DFT (r2SCAN) run on V2Mo3Ru (I41/amd) finished: plasma frequency = 5.08 eV, rms Fermi velocity = 4.78 ×10⁵ m/s, resistivity times mean free path = 10.0 ×10⁻¹⁶ Ω m², lowest plasma frequency = 5.06 eV, highest plasma frequency = 5.09 eV, resistivity times mean free path along best axis = 9.90 ×10⁻¹⁶ Ω m²
DFT (r2SCAN) run on VMo2 (C2/m) finished: plasma frequency = 6.55 eV, rms Fermi velocity = 6.81 ×10⁵ m/s, resistivity times mean free path = 8.22 ×10⁻¹⁶ Ω m², lowest plasma frequency = 6.26 eV, highest plasma frequency = 6.74 eV, resistivity times mean free path along best axis = 7.76 ×10⁻¹⁶ Ω m²
DFT (r2SCAN) run on Co2NiPd8 (C2/m) finished: plasma frequency = 4.59 eV, rms Fermi velocity = 4.11 ×10⁵ m/s, resistivity times mean free path = 12.8 ×10⁻¹⁶ Ω m², lowest plasma frequency = 4.18 eV, highest plasma frequency = 5.03 eV, resistivity times mean free path along best axis = 11.3 ×10⁻¹⁶ Ω m²
DFT (r2SCAN) run on Zr2V3Fe (R-3m) finished: plasma frequency = 3.47 eV, rms Fermi velocity = 3.13 ×10⁵ m/s, resistivity times mean free path = 14.2 ×10⁻¹⁶ Ω m², lowest plasma frequency = 3.38 eV, highest plasma frequency = 3.64 eV, resistivity times mean free path along best axis = 12.9 ×10⁻¹⁶ Ω m²
DFT (r2SCAN) run on Rh2IrSn4 (C2/m) finished: plasma frequency = 4.18 eV, rms Fermi velocity = 5.99 ×10⁵ m/s, resistivity times mean free path = 17.8 ×10⁻¹⁶ Ω m², lowest plasma frequency = 2.57 eV, highest plasma frequency = 5.73 eV, resistivity times mean free path along best axis = 10.2 ×10⁻¹⁶ Ω m²
DFT (r2SCAN) run on La2Pd3PtSn4 (P-4m2) finished: plasma frequency = 4.65 eV, rms Fermi velocity = 5.87 ×10⁵ m/s, resistivity times mean free path = 14.0 ×10⁻¹⁶ Ω m², lowest plasma frequency = 3.79 eV, highest plasma frequency = 5.02 eV, resistivity times mean free path along best axis = 12.1 ×10⁻¹⁶ Ω m²
DFT (r2SCAN) run on Pt2Cu3Zn8 (C2/m) finished: plasma frequency = 5.07 eV, rms Fermi velocity = 7.01 ×10⁵ m/s, resistivity times mean free path = 14.3 ×10⁻¹⁶ Ω m², lowest plasma frequency = 4.81 eV, highest plasma frequency = 5.23 eV, resistivity times mean free path along best axis = 13.5 ×10⁻¹⁶ Ω m²
DFT (r2SCAN) run on ScPdAl4 (Cmcm) finished: plasma frequency = 4.03 eV, rms Fermi velocity = 6.01 ×10⁵ m/s, resistivity times mean free path = 19.5 ×10⁻¹⁶ Ω m², lowest plasma frequency = 2.58 eV, highest plasma frequency = 5.09 eV, resistivity times mean free path along best axis = 12.5 ×10⁻¹⁶ Ω m²
DFT (r2SCAN) run on Y2Pd4Ga3 (Cmce) finished: plasma frequency = 3.54 eV, rms Fermi velocity = 4.15 ×10⁵ m/s, resistivity times mean free path = 17.4 ×10⁻¹⁶ Ω m², lowest plasma frequency = 3.51 eV, highest plasma frequency = 3.56 eV, resistivity times mean free path along best axis = 17.1 ×10⁻¹⁶ Ω m²
r2SCAN+rVV10 run on La6BiAs3Te2 (C2/m) finished: plasma frequency = 3.23 eV, rms Fermi velocity = 5.84 ×10⁵ m/s, resistivity times mean free path = 28.2 ×10⁻¹⁶ Ω m², lowest plasma frequency = 3.01 eV, highest plasma frequency = 3.37 eV, resistivity times mean free path along best axis = 26.1 ×10⁻¹⁶ Ω m²
DFT (r2SCAN) run on Sc3RuPd2Ga3 (P-62m) finished: plasma frequency = 3.13 eV, rms Fermi velocity = 3.20 ×10⁵ m/s, resistivity times mean free path = 17.6 ×10⁻¹⁶ Ω m², lowest plasma frequency = 2.40 eV, highest plasma frequency = 3.44 eV, resistivity times mean free path along best axis = 15.3 ×10⁻¹⁶ Ω m²
DFT (r2SCAN) run on Ce2SbO2 (I4/mmm) finished: plasma frequency = 2.52 eV, rms Fermi velocity = 1.89 ×10⁵ m/s, resistivity times mean free path = 25.6 ×10⁻¹⁶ Ω m², lowest plasma frequency = 0.89 eV, highest plasma frequency = 3.02 eV, resistivity times mean free path along best axis = 19.9 ×10⁻¹⁶ Ω m²
r2SCAN+rVV10 run on BaLaPtTe3 (Cmcm) finished: plasma frequency = 1.94 eV, rms Fermi velocity = 3.08 ×10⁵ m/s, resistivity times mean free path = 42.0 ×10⁻¹⁶ Ω m², lowest plasma frequency = 1.36 eV, highest plasma frequency = 2.72 eV, resistivity times mean free path along best axis = 21.6 ×10⁻¹⁶ Ω m²
DFT (r2SCAN) run on Y2Ni4GeP3 (P4mm) finished: plasma frequency = 4.26 eV, rms Fermi velocity = 5.33 ×10⁵ m/s, resistivity times mean free path = 14.8 ×10⁻¹⁶ Ω m², lowest plasma frequency = 4.07 eV, highest plasma frequency = 4.61 eV, resistivity times mean free path along best axis = 13.8 ×10⁻¹⁶ Ω m²
DFT (r2SCAN) run on Zr2CoAu (P4/mmm) finished: plasma frequency = 3.68 eV, rms Fermi velocity = 3.44 ×10⁵ m/s, resistivity times mean free path = 13.4 ×10⁻¹⁶ Ω m², lowest plasma frequency = 2.27 eV, highest plasma frequency = 4.21 eV, resistivity times mean free path along best axis = 10.4 ×10⁻¹⁶ Ω m²
DFT (r2SCAN) run on TaNi9Al2 (P4/mmm) finished: plasma frequency = 2.44 eV, rms Fermi velocity = 2.33 ×10⁵ m/s, resistivity times mean free path = 26.1 ×10⁻¹⁶ Ω m², lowest plasma frequency = 2.05 eV, highest plasma frequency = 2.61 eV, resistivity times mean free path along best axis = 22.3 ×10⁻¹⁶ Ω m²
DFT (r2SCAN) run on TaPt9Ga2 (P4/mmm) finished: plasma frequency = 2.73 eV, rms Fermi velocity = 3.26 ×10⁵ m/s, resistivity times mean free path = 23.3 ×10⁻¹⁶ Ω m², lowest plasma frequency = 2.68 eV, highest plasma frequency = 2.84 eV, resistivity times mean free path along best axis = 22.8 ×10⁻¹⁶ Ω m²
DFT (r2SCAN) run on Ba3In4Ge4 (Immm) finished: plasma frequency = 3.40 eV, rms Fermi velocity = 6.94 ×10⁵ m/s, resistivity times mean free path = 31.3 ×10⁻¹⁶ Ω m², lowest plasma frequency = 2.95 eV, highest plasma frequency = 3.69 eV, resistivity times mean free path along best axis = 26.2 ×10⁻¹⁶ Ω m²
DFT (r2SCAN) run on Zr9C2N4 (P-3c1) finished: plasma frequency = 2.46 eV, rms Fermi velocity = 2.13 ×10⁵ m/s, resistivity times mean free path = 19.7 ×10⁻¹⁶ Ω m², lowest plasma frequency = 2.43 eV, highest plasma frequency = 2.53 eV, resistivity times mean free path along best axis = 19.7 ×10⁻¹⁶ Ω m²
DFT (r2SCAN) run on La5Ag2 (C2/c) finished: plasma frequency = 1.92 eV, rms Fermi velocity = 2.21 ×10⁵ m/s, resistivity times mean free path = 31.9 ×10⁻¹⁶ Ω m², lowest plasma frequency = 1.74 eV, highest plasma frequency = 2.15 eV, resistivity times mean free path along best axis = 26.3 ×10⁻¹⁶ Ω m²
DFT (r2SCAN) run on La3Rh2Ge4 (C2/m) finished: plasma frequency = 2.89 eV, rms Fermi velocity = 3.50 ×10⁵ m/s, resistivity times mean free path = 22.4 ×10⁻¹⁶ Ω m², lowest plasma frequency = 2.03 eV, highest plasma frequency = 3.60 eV, resistivity times mean free path along best axis = 15.6 ×10⁻¹⁶ Ω m²
DFT (r2SCAN) run on VIr2Pt (P4/mmm) finished: plasma frequency = 5.98 eV, rms Fermi velocity = 5.34 ×10⁵ m/s, resistivity times mean free path = 8.05 ×10⁻¹⁶ Ω m², lowest plasma frequency = 5.98 eV, highest plasma frequency = 5.99 eV, resistivity times mean free path along best axis = 7.94 ×10⁻¹⁶ Ω m²
DFT (r2SCAN) run on Ta4Nb4Rh (I4/mmm) finished: plasma frequency = 5.22 eV, rms Fermi velocity = 4.56 ×10⁵ m/s, resistivity times mean free path = 9.48 ×10⁻¹⁶ Ω m², lowest plasma frequency = 4.41 eV, highest plasma frequency = 6.56 eV, resistivity times mean free path along best axis = 6.08 ×10⁻¹⁶ Ω m²
DFT (r2SCAN) run on HfTi4Ir5 (P4/mmm) finished: plasma frequency = 4.65 eV, rms Fermi velocity = 4.24 ×10⁵ m/s, resistivity times mean free path = 10.7 ×10⁻¹⁶ Ω m², lowest plasma frequency = 4.57 eV, highest plasma frequency = 4.80 eV, resistivity times mean free path along best axis = 10.5 ×10⁻¹⁶ Ω m²
DFT (r2SCAN) run on Ir2PdZn8 (Immm) finished: plasma frequency = 4.97 eV, rms Fermi velocity = 6.88 ×10⁵ m/s, resistivity times mean free path = 14.3 ×10⁻¹⁶ Ω m², lowest plasma frequency = 3.26 eV, highest plasma frequency = 6.42 eV, resistivity times mean free path along best axis = 8.94 ×10⁻¹⁶ Ω m²
DFT (r2SCAN) run on V2IrC (P63/mmc) finished: plasma frequency = 4.62 eV, rms Fermi velocity = 3.83 ×10⁵ m/s, resistivity times mean free path = 9.93 ×10⁻¹⁶ Ω m², lowest plasma frequency = 3.75 eV, highest plasma frequency = 4.99 eV, resistivity times mean free path along best axis = 8.68 ×10⁻¹⁶ Ω m²
DFT (r2SCAN) run on BaRh (Cmcm) finished: plasma frequency = 2.97 eV, rms Fermi velocity = 4.15 ×10⁵ m/s, resistivity times mean free path = 26.0 ×10⁻¹⁶ Ω m², lowest plasma frequency = 2.01 eV, highest plasma frequency = 4.17 eV, resistivity times mean free path along best axis = 14.8 ×10⁻¹⁶ Ω m²
DFT (r2SCAN) run on Li4RuPdGa2 (P-4m2) finished: plasma frequency = 4.97 eV, rms Fermi velocity = 6.46 ×10⁵ m/s, resistivity times mean free path = 13.4 ×10⁻¹⁶ Ω m², lowest plasma frequency = 4.54 eV, highest plasma frequency = 5.17 eV, resistivity times mean free path along best axis = 12.1 ×10⁻¹⁶ Ω m²
DFT (r2SCAN) run on MoMnCo4 (F-43m) finished: plasma frequency = 3.15 eV, rms Fermi velocity = 2.20 ×10⁵ m/s, resistivity times mean free path = 12.5 ×10⁻¹⁶ Ω m², spin polarisation of current = 44 %
r2SCAN+rVV10 run on Sr4GaAs4 (P42/nmc) finished: plasma frequency = 1.79 eV, rms Fermi velocity = 2.60 ×10⁵ m/s, resistivity times mean free path = 42.7 ×10⁻¹⁶ Ω m², lowest plasma frequency = 1.71 eV, highest plasma frequency = 1.82 eV, resistivity times mean free path along best axis = 40.7 ×10⁻¹⁶ Ω m²
DFT (r2SCAN) run on Ca3Cu6Al2 (Im-3m) finished: plasma frequency = 4.13 eV, rms Fermi velocity = 4.63 ×10⁵ m/s, resistivity times mean free path = 14.5 ×10⁻¹⁶ Ω m²
DFT (r2SCAN) run on Ca3Ag2Ge2 (Pbcm) finished: plasma frequency = 1.08 eV, rms Fermi velocity = 2.66 ×10⁵ m/s, resistivity times mean free path = 118 ×10⁻¹⁶ Ω m², lowest plasma frequency = 0.79 eV, highest plasma frequency = 1.24 eV, resistivity times mean free path along best axis = 90.4 ×10⁻¹⁶ Ω m²